Computed values

| Compound | Symmetry | System | Method | Result |
|---|---|---|---|---|
| Bi2O3 | P-421c | neutral Bi vacancy, Bi-rich | DFT (r2SCAN) | formation energy before relaxation 8.14 eV; total magnetic moment change ΔM 1 μB |
| AuCa2Zn7 | P-4m2 | neutral missing calcium atom (v_Ca), Ca-rich regime | DFT (r2SCAN) | formation energy before relaxation 3.17 eV |
| L21 Co2GaMn | - | neutral missing cobalt atom (v_Co), Co-rich regime | DFT (r2SCAN) | formation energy before relaxation 1.10 eV; total magnetic moment change ΔM 1.8 μB |
| B2Hg3O6 | R-3c | neutral missing boron atom (v_B), B-rich regime | r2SCAN+rVV10 | formation energy before relaxation 10.69 eV; total magnetic moment change ΔM 1 μB |